BEEF-vdW run on AgMgSn [I4mm], lattice parameters set to AgInSn values (remark: doubtful) finished: Fermi velocity averaged over the Fermi surface = 10.08 10⁵ m/s
HISS run on MgZrO3 [Imma] finished: calculated band gap = 5.68 eV
DFT (LDA) run on ScZn2SbSO5 [P1] finished: calculated E_g^dir = 1.516 eV
DFT-r2SCAN run on BaPt2As2 [I4/mmm] finished: phonon-limited in-plane resistivity ρ_ab at 300 K = 18.30 μΩ cm, e-ph resistivity at 300 K (I ∥ c) = 42.98 μΩ cm, dimensionless electron–phonon coupling λ_el-ph = 0.538, mean free path l_e of conduction electrons at 300 K = 6.937 nm
DFT-PBEsol run on Mg3HgZn4Te8 [P3m1] (remark: doubtful) finished: mean electronic dielectric constant ε_∞ = 8.191, average lattice thermal conductivity at 300 K = 2.623 W/m·K, 300 K lattice thermal conductivity (LTC) transverse to the c axis = 3.267 W/m·K, lattice thermal conductivity κ_L along c at 300 K = 1.335 W/m·K, mean phonon thermal conductivity κ_ph at 300 K, excluding phonon-isotope scattering = 2.674 W/m·K, polarization-averaged long-wavelength refractive index = 2.862
PET-OMAD-S (machine-learned potential) run on CaAu2In [P4/mmm] finished: VRH shear modulus G = 21.46 GPa, VRH Young's modulus = 58.43 GPa, single-crystal elastic constant C11 = 98.37 GPa, single-crystal elastic constant C12 = 45.18 GPa, single-crystal elastic constant C13 = 63.49 GPa, single-crystal elastic constant C33 = 92.52 GPa
DFT-HSE06 run on Ca2PdNiZn [Imm2], at a pressure of 20 GPa (remark: without LO-TO splitting) finished: highest Γ-point phonon frequency = 297 cm-1
DFT-PBEsol run on ordered Sn0.5Ge0.5 [R-3m], biaxial ε_∥ = +1%, (0001) plane finished: near-Fermi-level density of states (DOS, window half-width ≈ 0.2 eV) = 0.185 states/eV per atom, Fermi velocity averaged over the Fermi surface = 5.139 10⁵ m/s, strain energy = 1.499 meV per atom, direction-averaged in-plane stress σ_ip (positive for tension) = 0.888 GPa